Computed values

Q: What does r2SCAN+D3(BJ)-ATM give for In4Al7GeAs10Sb2 [Cm] (far pair) (remark: doubtful: it includes the strain energy of another functional's geometry)?
A: The interaction energy of the pair (negative for attraction) is -0.089 eV.

Q: What does SevenNet-0 (machine-learned potential) give for Mg7ReP4N12 [P1] (close pair)?
A: The interaction energy of the pair (negative for attraction) is -1.911 eV.

Q: What does optB88-vdW give for ZrMo3S7Cl [P1, triclinic] (near pair) (remark: doubtful: it includes the strain energy of another functional's geometry)?
A: The interaction energy of the pair (negative for attraction) is 0.389 eV.

Task: estimate the GGA-PBEsol result for Mg2Zn5FeSe4Te4 [P3m1, trigonal] (intermediate defect pair) (remark: doubtful: the cells may differ in a second way, such as a distortion that only some of them made, so their differences needn't come from the stated change).
Answer: interaction energy of the pair (negative for attraction) -0.002 eV

Task: estimate the DFT-LDA result for In6Ga12As3Bi2Sb13 [Cm, monoclinic] (near pair) (remark: doubtful: it includes the strain energy of another functional's geometry).
Answer: interaction energy of the pair (negative for attraction) -0.052 eV

Q: What does MACE-MPA-0 (machine-learned potential) give for Y6Sc6ON11 [C2, monoclinic] (intermediate defect pair) (remark: doubtful: the cells may differ in a second way, such as a distortion that only some of them made, so their differences needn't come from the stated change)?
A: The interaction energy of the pair (negative for attraction) is 0.248 eV.

Task: estimate the rMS-RPBEl result for RuSi7Ge8 [P-4m2] (far pair) (remark: doubtful: it includes the strain energy of another functional's geometry).
Answer: interaction energy of the pair (negative for attraction) 0.112 eV

Q: What does DFT-LDA give for In4Al4S7I [P1] (close pair) (remark: doubtful: it includes the strain energy of another functional's geometry)?
A: The interaction energy of the pair (negative for attraction) is 0.386 eV.

Q: What does HSE06+D3(BJ) give for Ti3Sn6S6P2Se10 [P1, triclinic] (near pair) (remark: doubtful: it includes the strain energy of another functional's geometry)?
A: The interaction energy of the pair (negative for attraction) is -0.032 eV.

Q: What does PET-OMat-S (machine-learned potential) give for K8Au2TeCl5 [Fmm2, orthorhombic] (near pair)?
A: The interaction energy of the pair (negative for attraction) is -0.586 eV.

Task: estimate the OFR2 result for Hf10MoGe5 [Amm2, orthorhombic] (far configuration) (remark: doubtful: it includes the strain energy of another functional's geometry).
Answer: interaction energy of the pair (negative for attraction) 0.366 eV

Q: What does r2SCAN+SOC give for Ti15Te10Br2 [P-1] (far pair) (remark: doubtful: it includes the strain energy of another functional's geometry)?
A: The interaction energy of the pair (negative for attraction) is -0.007 eV.